LiCuFe3Se4 [P-43m]
functional: HSE06 hybrid DFT
calculated energy gap: 2.0 eV

Cu$_{2}$Se$_{3}$ [Pnnm, orthorhombic]
functional: r²SCAN+rVV10
calculated energy gap: 0.0 eV

Li2CoP4O12 [P-1]
functional: HSE06 hybrid DFT
calculated energy gap: 5.1 eV

MoInAuS$_{4}$ [P$\bar{3}$, trigonal]
functional: r²SCAN+rVV10
calculated energy gap: 0.2 eV

Pb$_{4}$Sr$_{12}$Po$_{3}$Te$_{13}$ [Im$\bar{3}$m, cubic]
functional: HSE06 with spin-orbit coupling
calculated energy gap: 0.3 eV

LiCuPO3F [Pnma]
functional: HSE06 hybrid DFT
calculated energy gap: 4.3 eV

SiB$_{2}$CS$_{2}$ [R$\bar{3}$m, rhombohedral]
functional: r²SCAN+rVV10
calculated energy gap: 1.8 eV

Sc2RhIr11Sn2B2 [Pmm2]
functional: HSE06 hybrid DFT
calculated energy gap: 0.0 eV